Computed values

## Ni₃ZnInS₂ [R3̄m, rhombohedral]
DFT-r2SCAN results
phonon-limited resistivity at 300 K: 17.4 μΩ cm

## gallium(III) sulfide [Imm2, orthorhombic]
r²SCAN, of the electrons alone results
birefringence: 0.047
refractive index: 2.363
measured: Ga2S3 (β, monoclinic, Cc): size of the birefringence 0.0239 (single crystal)

## CaP5 [P21/m]
DFT-r2SCAN results
volume: 20.7 Å³/atom

## Cs2WBr6 [Fm-3m]
r²SCAN+rVV10 results
formation energy: -1.31 eV/atom
measured: formation enthalpy -1132 kJ/mol (single crystal, 298 K)

## PtCuSi [F-43m]
DFT-r2SCAN results
net magnetic moment: 0.00 μB/atom

## LiAlSi [F4̄3m, cubic]
DFT-r2SCAN results
density: 1.97 g/cm³
energy above competing phases: 152 meV/atom
cohesive energy: 3.38 eV/atom

## CsHS2O7 [P-1]
DFT-r2SCAN results
formation energy: -1.52 eV/atom

## NaLaZrO₄ [Pnma, orthorhombic]
DFT-r2SCAN results
remark: without LO-TO splitting
highest zone-center phonon frequency: 640 cm-1

## BeSc₂S₄ [Fd3̄m, cubic]
DFT-r2SCAN results
calculated band gap: 0.86 eV

## TiGeO₄ [Pmn2₁, orthorhombic]
DFT-r2SCAN results
formation energy: -2.56 eV/atom

## γ-glycine (C₂H₅O₂N)
r²SCAN+D4 results
strongest infrared line: 2927 cm⁻¹
strength of the strongest infrared line: 1949 km/mol per formula unit
strength per volume of all the infrared lines: 94.91 km/mol per Å³
share of the strongest infrared line in the strength of all: 27 %
highest vibration at Γ, without the longitudinal shift: 3229 cm⁻¹

## Na₇(HPO₄)₂(PO₄) [Pmn2₁, orthorhombic]
DFT-r2SCAN results
volume: 13.1 Å³/atom

## Rb₂ZrBr₆ [Fm3̄m, cubic]
r²SCAN+rVV10 results
hole mass in the heaviest direction: 1.48 mₑ
holes' distance to the next band at their edge: 0.00 eV
electrons' least distance to the next band, among the states near their edge: 0.00 eV
holes' least distance to the next band, among the states near their edge: 0.00 eV
distance from the electrons' edge to the other spin's: 0.00 eV
distance from the holes' edge to the other spin's: 0.00 eV

## AgNbSiO5 [Cc]
DFT-r2SCAN results
net magnetic moment: 0.00 μB/atom

## NaLaTa₂O₇ [I4̄m2, tetragonal]
DFT-r2SCAN results
density: 6.54 g/cm³
energy above competing phases: 58 meV/atom
cohesive energy: 6.89 eV/atom

## LiLuO₂ [I4₁/amd, tetragonal]
a calculation of effective masses (r²SCAN on HSE06's structure, without spin-orbit coupling) results
mean hole mass: 1.20 mₑ
density-of-states mass of the electrons: 0.454 mₑ
electron mass in the lightest direction: 0.36 mₑ
electron mass in the heaviest direction: 0.523 mₑ
electrons' distance to the next band at their edge: 0.68 eV
density-of-states mass of the holes: 4.186 mₑ

## LiMgNiGe [F4̄3m, cubic]
DFT-r2SCAN results
share of sunlight that a flat surface absorbs: 45 %
plasmonic quality −ε1/ε2 at 633 nm: 0.00
reflectance at 633 nm: 34 %
transmittance of daylight through a film 10 nm thick: 66 %
contrast of the reflectance between polarisations at 633 nm: 0 points
mean ε2 of the transitions between bands from 800 to 2500 nm: 4.8

## cesium pyrosulfate [P1, triclinic], gap: HSE06, wavelength: 589, thickness: 500
PBEsol with independent particles and HSE06's gap, where absorption reaches 1 per μm results
photon energy at which absorption reaches 1 per μm: 8.04 eV

## CsNaTiO₃ [Cmcm, orthorhombic]
r²SCAN+rVV10 results
net magnetic moment: 0.00 μB/atom

## CuSnTaS₅ [P2₁/m, monoclinic]
DFT-r2SCAN results
net magnetic moment: 0.00 μB/atom

## Lu₂Hf₂TaAg₃ [P4/nmm, tetragonal]
DFT-r2SCAN results
net magnetic moment: 0.00 μB/atom

## MoCu₂Al₄ [I4/mmm, tetragonal]
a learned potential, Reuss's bound at 300 K, on a structure that the potential relaxed and DFT didn't results
Reuss bulk modulus at 300 K by a learned potential: 122.2 GPa

## BaLa₂S₄ [I4̄2d, tetragonal]
DFT-r2SCAN results
density-of-states mass of the electrons: 0.83 mₑ
electron mass in the lightest direction: 0.75 mₑ
electron mass in the heaviest direction: 1.06 mₑ
electrons' distance to the next band at their edge: 0.05 eV
density-of-states mass of the holes: 2.83 mₑ
hole mass in the lightest direction: 0.88 mₑ

## epsilon-diiron nitride
DFT-r2SCAN results
formation energy: 0.00 eV/atom
measured: Fe2N (ζ orthorhombic, Pbcn): formation enthalpy -0.9 kcal/mol, or -0.013 eV/atom